compound	symmetry	lab value	functional	theoretical bandgap energy [eV]
orthorhombic Ga6Ba5O14	No. 36	-	DFT (r2SCAN)	3.52
monoclinic Pb2RbCs3Ge2	No. 5	-	G0W0 with spin-orbit coupling	1.48
tetragonal BiAl2P	No. 122	-	DD-r2SCANH with spin-orbit coupling	1.30
tetragonal Zn2Cd2BaSe4S	No. 115	-	hybrid DFT (HSE06)	2.32
orthorhombic ordered Ga0.2Al0.8P	No. 36	-	hybrid DFT (HSE06)	2.53
tetragonal MnUC2	No. 129	-	DFT (r2SCAN)	0.00
trigonal Mo2SiSe2S4	No. 164	-	hybrid DFT (HSE06)	1.32
wurtzite beryllium sulfide	-	BeS (F-43m): band gap = 5.5 eV	DD-RSH-CAM	5.26